Calculated properties

[r2SCAN] GaFe (Pm-3m), (110) facet, film 8.1 angstroms in thickness: mean nearest-neighbour distance = 2.604 Å, z_max − z_min of the slab's atomic positions = 7.252 Å, smallest interatomic separation = 2.595 Å
[r2SCAN] cubic titanium monocarbide, (001) facet, film 6.4 angstroms in thickness: mean nearest-neighbour distance = 2.128 Å, z_max − z_min of the slab's atomic positions = 4.353 Å, smallest interatomic separation = 2.088 Å
[LDA] Sn2Mo (P6_222), (0001) facet, film 4.9 angstroms in thickness: mean nearest-neighbour distance = 2.730 Å, z_max − z_min of the slab's atomic positions = 2.918 Å, smallest interatomic separation = 2.730 Å
[PBE] orthorhombic CuSrO2, (001) facet, film 8.0 angstroms in thickness: mean nearest-neighbour distance = 2.044 Å, z_max − z_min of the slab's atomic positions = 6.087 Å, smallest interatomic separation = 1.880 Å
[PBE] calcium diantimonide (CaSb2) (P2_1/m), (010) facet, film 6.4 angstroms in thickness: mean nearest-neighbour distance = 3.091 Å, z_max − z_min of the slab's atomic positions = 4.569 Å, smallest interatomic separation = 2.855 Å
[rev-vdW-DF2] SnGe3Se4 (P2_1/m), 2D sheet, 1 layer thick: mean nearest-neighbour distance = 2.581 Å, thickness t measured between outermost atomic centres = 2.785 Å, cell length a = 4.022 Å, lattice parameter b = 8.602 Å
[PBE] AlCu (Pmmn), (001) surface, 5.2 Å film: mean nearest-neighbour distance = 2.562 Å, z_max − z_min of the slab's atomic positions = 3.613 Å, smallest interatomic separation = 2.562 Å
[PBEsol] PtTiSi (Pnma), (001) facet, film 18.3 angstroms in thickness: mean nearest-neighbour distance = 2.463 Å, z_max − z_min of the slab's atomic positions = 16.84 Å, smallest interatomic separation = 2.367 Å
[PBE] MoGeSi (P2_1/m), (010) facet, film 6.8 angstroms in thickness: mean nearest-neighbour distance = 2.513 Å, z_max − z_min of the slab's atomic positions = 5.517 Å, smallest interatomic separation = 2.430 Å
[PBE+D3(BJ)] cadmium(II) chloride (CdCl2) (R-3m), 2D sheet, 1 layer thick: mean nearest-neighbour distance = 2.656 Å, thickness t measured between outermost atomic centres = 2.912 Å, cell length a = 3.848 Å
[PBE] ZnCdMg2S4 (P3m1), (11-20) facet, film 6.0 angstroms in thickness: mean nearest-neighbour distance = 2.383 Å, z_max − z_min of the slab's atomic positions = 4.546 Å, smallest interatomic separation = 2.260 Å
[PBEsol] HfZr3 (P63/mmc), (0001) surface, 7.6 Å film: mean nearest-neighbour distance = 3.055 Å, z_max − z_min of the slab's atomic positions = 4.911 Å, smallest interatomic separation = 3.046 Å